DFT results

baddeleyite-type hafnia, Cr substitutional on Hf, M_tot = 2 μ_B at q = +2, M_tot = 1 μ_B at q = +1; DD-r2SCAN (remark: the same atoms are lower as another defect; the host also self-traps holes; such values missed their lab check); vertical photoionisation energy for hole release from charge state +2 1.90 eV
diamond cubic silicon (space group No. 227), S-vacancy complex (S_Si–V_Si), M_tot = 0 μ_B at q = 0, M_tot = 1 μ_B at q = -1; DD-r2SCAN (remark: the spin is unsure; a lower electronic state was found; such values missed their lab check); vertical optical transition energy for electron ionization at q = -1 0.38 eV; vertical emission energy for radiative hole capture at charge state -1 0.77 eV
α-aluminum oxide (space group No. 167), interstitial Au, total spin moment of 0 μB in the +1 charge state and 1 μB in the 0 charge state, with a metastable structure in the 0 charge state; HSE06 (remark: one charge is never the lowest (negative U); it has rearranged away from the named sites; such energies were too low in their lab check); vertical optical transition energy for electron ionization at q = 0 2.91 eV; vertical emission energy for radiative hole capture at charge state 0 5.21 eV
4H-silicon carbide, interstitial N, total spin moment of 1 μB in the 0 charge state and 0 μB in the -1 charge state, with a metastable structure in the -1 charge state; r2SCAN (remark: such energies were too low in their lab check); vertical optical transition energy for electron ionization at q = -1 1.60 eV; vertical emission energy for radiative hole capture at charge state -1 1.01 eV